Computed values

HSE06 on r2SCAN geometries run on amorphous Ga2O3, O atom (bonded to 3 Ga; 2.02 Å from the defect) at an O vacancy holding one H (charge +1; as H on metal; the missing O was bonded to 3 Ga; nearest metals Ga at 1.7 Å, Ga at 1.9 Å, Ga at 2.1 Å, Ga at 3.3 Å and Ga at 3.4 Å) (remark: such values missed their lab check; a learned potential made the glass) finished: oxygen-17 quadrupolar coupling C_Q = 6.01 MHz
r2SCAN+rVV10 run on hydroxylated α-Al2O3(0001), with 15.3 bridging OH per nm², band of the Al-O stretch of OH bonded to two Al (mixed with the motion of the slab's own bonds; one mode per cell) at the reacting site after the step O-H* + SiMe2(NMe2)2 → O-SiMe2(NMe2)* + HNMe2, 1.4 nm² cell (remark: not checked against measurements; the product may have lower forms; less sure, as it couples to atoms that were held) finished: IIR per cell (E ⊥ surface) = 25 km/mol
LC-ωPBE-D3(BJ)/SMD//B3LYP-D4 run on acid hydrolysis of the Ga–Sb bond in the GaSb cluster model GaCl2(H2O)-SbH2 by aqueous H3O⁺, 3 further explicit waters, etchant at 1 mol/L, hydrolysis (remark: this method missed its lab check; the change with temperature is unreliable; the metal has fewer neighbors than in many solids, so may react far more easily than its film; the metal may hold too few waters; ωB97M-V's barriers on metals are below measured ones) finished: log10 of the pseudo-first-order Eyring rate constant per bond in s⁻¹ at 80 °C and 1 mol/L etchant = 0.3, log10 of the pseudo-first-order Eyring rate constant per bond in s⁻¹ at 160 °C and 1 mol/L etchant = 0.8
r2SCAN+rVV10//rev-vdW-DF2 run on reaction Ru(acac)(CO)2* → Ru(acac)(CO)* + CO* on Ru(10-15), acac: acetylacetonate (remark: the same calculation in rev-vdW-DF2 missed its lab check; the barrier may be too low, as DFT didn't follow the whole path) finished: activation energy (Ea) relative to the adsorbed reactant state = 0.21 eV
harmonic transition-state theory on r2SCAN+rVV10//rev-vdW-DF2 run on reaction B2* → 2 B* on Al-terminated γ-TiAl(110) (remark: the same calculation in rev-vdW-DF2 missed its lab check on barriers; the saddle has no imaginary mode on a rigid slab; the barrier may be too low, as DFT didn't follow the whole path; the slab's lower magnetic state isn't used) finished: log10 of the forward rate constant in s⁻¹ at 200 °C = -3.8, log10 of the forward rate constant in s⁻¹ at 300 °C = -0.8, log10 of the forward rate constant in s⁻¹ at 400 °C = 1.2, log10 of the reverse reaction rate per site in s⁻¹ at unit coverages and 300 °C = 6.6
CCSD(T)//ωB97X-D3(BJ) run on gas-phase reaction ScBr3 + CH3OH → Sc(CH3O)Br2 + HBr (remark: the same calculation in ωB97M-V missed its lab check on transition metals' reaction enthalpies) finished: enthalpy of reaction at 298 K = 7.5 kJ/mol
HISS run on an O vacancy in amorphous In-Ga-Zn oxide (In:Ga:Zn = 4:2:3) (remark: a learned potential made the glass; not checked against measurements) finished: standard deviation over sites of the lowest single-hop vacancy migration barrier, charge +2 = 0.35 eV
transition-state theory on r2SCAN+rVV10 run on bare W(110) surface, (cyclopentadienyl)tris(dimethylamido)hafnium adsorbed on a full inhibitor layer of thiophene (bound by thiophene → C4H4S*; 2.7 per nm²), less one molecule per cell,, 1.48 nm² cell (remark: not checked against measurements; with estimated vibrations) finished: Arrhenius activation energy Ea,des for desorption of the intact molecule, T = 250 °C = 0.98 eV, log10 of the attempt frequency for molecular desorption in s⁻¹ at 250 °C = 19.1, log10(k_des/s⁻¹) for molecular desorption at 150 °C = 7.4, log10(k_des/s⁻¹) for molecular desorption at 250 °C = 9.7, log10(k_des/s⁻¹) for molecular desorption at 350 °C = 11.2
rev-vdW-DF2//r2SCAN+rVV10 run on H/Si(001)-(2×1) with one subsurface P atom under the active site, reaction BH3(g) + H* → BH2* + H2(g) (exchange with a surface group; the two bonds swap partners) at a surface Si atom, 2.36 nm² cell (remark: not checked against measurements) finished: energy of adsorption before reaction, with negative values for bound states = -0.83 eV, reaction energy ΔE, separated reactants → separated products = -0.32 eV
DFT (r2SCAN) run on SiO2 (P3121), α-quartz structure, in biaxial tension in (10-10), equal strains in the plane, free along its normal (remark: past the peak, where the crystal may have given way) finished: in-plane Cauchy stress (σ1 + σ2)/2 under 23% biaxial strain = 15.0 GPa
ωB97M-V/SMD//B3LYP-D4 with no outer waters and a literature proton hydration energy run on reaction [Zn(C2H3N3)(H2O)5]²⁺ ⇌ [Zn(C2H2N3)(H2O)5]⁺ + H⁺ in aqueous solution, ligand, in any protonation state: 1,2,4-triazole (remark: this method missed its lab check; the method's mean absolute error on like measurements is 4.1 log units) finished: acid dissociation exponent at 25 °C = 6.1, standard-state reaction Gibbs free energy (25 °C) = 34.8 kJ/mol
r2SCAN with HSE06 band edges + a polaron self-interaction correction run on cubic Sc2O3, lanthanum-for-scandium substitution, on the 8a site with 6 O neighbours at a mean 2.12 Å (remark: such peaks were too low in GaN) finished: peak emission energy Eem for electron capture at charge +1 (if radiative) = 3.80 eV
binary-encounter-Bethe (BEB) theory on Hartree-Fock orbitals with an ωB97M-V threshold run on gaseous SiF3(NEt2), name: (diethylamino)trifluorosilane (remark: not checked against measurements) finished: σ_max (total electron-impact ionization) = 16.6 Å², electron energy at the ionization cross section maximum = 90 eV
PBE0-D3(BJ) run on gas-phase reaction PH2(NMe2) → PH2 + NMe2 (remark: not checked against measurements) finished: bond strength as the dissociation enthalpy at T = 298 K = 265.1 kJ/mol, reaction entropy change at 298 K, 1 bar = 171 J/(mol K)
HSE06 on r2SCAN+rVV10 geometries run on tetragonal (P42/nmc) ZrO2 with La on 12.5% of the cation sites and Ta on 12.5% of the cation sites, stress-free, one quasi-random Zr24La4Ta4O64 cell (remark: the same calculation in r2SCAN+rVV10 missed its lab check; the polar phase is strongly distorted) finished: energy relative to the polar orthorhombic Pca2_1 phase = -24.8 meV per formula unit
DFT (r2SCAN) run on amorphous InGaZnO_x (In/Ga/Zn molar ratio 1/4/1), O atom (neighbours Ga at 1.83 Å (which has 4 O), Zn at 1.97 Å (6 O), In at 2.08 Å (4 O); 3.33 Å from the defect) at an O vacancy (charge +1; the missing O was bonded to 1 In, 1 Ga and 1 Zn; nearest metals In at 2.0 Å, Ga at 2.1 Å, Zn at 2.2 Å, Ga at 3.3 Å and Ga at 3.7 Å) (remark: not checked against measurements; a learned potential made the glass; this form is never the stable one in HSE06) finished: ¹⁷O isotropic hyperfine coupling constant = -44.9 MHz, principal ¹⁷O hyperfine coupling constant of smallest magnitude = -35.7 MHz, intermediate-magnitude principal value of the ¹⁷O hyperfine tensor = -36.0 MHz, principal ¹⁷O HFCC (largest in magnitude) = -62.9 MHz
r2SCAN+rVV10 run on O-deficient orthorhombic Pca2_1 ZrO2 with uncompensated vacancies on 6.25% of the O sites, stress-free, Zr32O60 cell, uniform polarization reversal through the tetragonal structure (remark: this method missed its lab check; probably an upper bound; real films switch at far lower fields) finished: theoretical intrinsic coercivity from the steepest slope of the polarization-reversal path, forward = 10.7 MV/cm, homogeneous-switching coercive field from the path's steepest slope, backward = 11.2 MV/cm
PBE0-D3(BJ) on r2SCAN+rVV10 geometries run on amorphous HfO2, reaction Hf-O + H2 → Hf-H + H-O of one molecule with one Hf-O bond, mean over 3 typical bonds (remark: barely checked against measurements; a learned potential made the glass; probably about 0.2 eV too low, to judge by coupled cluster on molecules; the search is unsure in glasses with a metal; at some sites the attacked bond doesn't fully break; at some sites a higher saddle may lie on the way) finished: reaction barrier measured from the free molecule and the empty glass = 2.11 eV
r2SCAN+rVV10 run on SiMe4 adsorbed on Ir(111), with a quarter layer of O in fcc hollows (2×2), coverage 0.98 per nm², intact finished: shortest H_ads–Ir_surf bond distance = 1.95 angstrom, largest adsorption-induced change in C-H bond length = 0.041 angstrom, largest adsorption-induced change in Si-C bond length = 0.033 angstrom
transition-state theory on optB88-vdW//r2SCAN+rVV10 run on amorphous Ta2O5 surface with an OH density of 4.7 nm⁻², reaction O-H* + Ru(EtCp)2 → O-Ru(EtCp)* + EtCpH (Ru(EtCp)2 = bis(ethylcyclopentadienyl)ruthenium) at a full inhibitor layer of butanethiol (bound by BuSH + OH* → C4H9S* + H2O; 3.1 per nm²), less one molecule per cell,, 1.27 nm² cell, gas at 10 Pa (remark: not checked against measurements; no saddle was found; one patch of a glass that a learned potential made; the products lie above the transition state; the slab has a lower form; with estimated vibrations) finished: log10 of the net turnover frequency in s⁻¹ at 150 °C, neglecting competing reactions = -8.6, log10 of the net turnover frequency in s⁻¹ at 250 °C, neglecting competing reactions = -3.4, log10 of the net turnover frequency in s⁻¹ at 350 °C, neglecting competing reactions = -1.1
r2SCAN + a Boltzmann size-effect model run on L11 PtCu (R-3m), averaged over orientations, single crystal with fully diffuse surfaces (remark: not checked against measurements; its bulk resistivity comes from a calculation that missed its lab check) finished: electrical resistivity at T = 295 K for a square cross-section interconnect line with 5 nm width = 23.3 uOhm cm, electrical resistivity at T = 295 K for a square cross-section interconnect line with 10 nm width = 13.4 uOhm cm, electrical resistivity at T = 295 K for a square cross-section interconnect line with 20 nm width = 8.39 uOhm cm, electrical resistivity at T = 295 K for a square cross-section interconnect line with 50 nm width = 5.37 uOhm cm
scalar-relativistic PBE0 run on isolated neutral Cl–Cu atom pair, lowest electronic state found, head-on collision, by centre-of-mass energy (remark: not checked against measurements) finished: minimum interatomic separation R_min in a collision at 1 eV = 1.536 angstrom, minimum interatomic separation R_min in a collision at 3 eV = 1.474 angstrom, minimum interatomic separation R_min in a collision at 10 eV = 1.337 angstrom, minimum interatomic separation R_min in a collision at 30 eV = 1.143 angstrom, minimum interatomic separation R_min in a collision at 100 eV = 0.894 angstrom, minimum interatomic separation R_min in a collision at 300 eV = 0.691 angstrom
r2SCAN+rVV10//rev-vdW-DF2 run on dissociation step *Hf(NH2)Cl4 → *HfCl4 + *NH2 on the (100) facet of HfN terminated by both Hf and N (remark: the same calculation in rev-vdW-DF2 missed its lab check; the program warned about an electronic state) finished: activation energy (Ea) relative to the adsorbed reactant state = 1.15 eV
ωB97M-V//ωB97X-D3(BJ) run on InH2(PH3)⁻ + H dissociation channel of gas-phase InH3(PH3)⁻ (a loose complex of fragments) (remark: not checked against measurements) finished: energy change on dissociation at 0 K = 2.18 eV